Calculated properties

At the HSE06 on r²SCAN geometries level, a Zn atom (bonded to 4 O; 3.44 Å from the defect) at interstitial H (charge -1; as a hydroxyl; nearest metals Ga at 2.2 Å, Zn at 2.4 Å, Ga at 2.4 Å, In at 2.9 Å and Ga at 3.0 Å) in amorphous InGaZnO4 (remark: such values missed their lab check; a learned potential made the glass; metals trap two of the electrons, and in HSE06 such forms are almost never as stable as charge +1; includes a lasting rearrangement of the glass) shows a quadrupole coupling C_Q of ⁶⁷Zn of -19.7 MHz.